We ran r2SCAN on Ti6ZnSb in Pm-3 and found that its abs(CQ) for Zn is 1.09 MHz, its highest zero-field quadrupole resonance frequency of the Zn nuclei is 0.310 MHz, its EFG Vzz (Sb) is -0.59 ×10²¹ V/m², its EFG asymmetry parameter η at the Sb site is 0.11, its abs(CQ) for Sb is 7.78 MHz and its highest zero-field quadrupole resonance frequency of the Sb nuclei is 2.33 MHz.
We ran r2SCAN on Hf3V4Fe2 in P-1 and found that its N(EF) with SOC is 0.69 per eV per atom and its E_coh (SOC) is 5.22 eV atom⁻¹.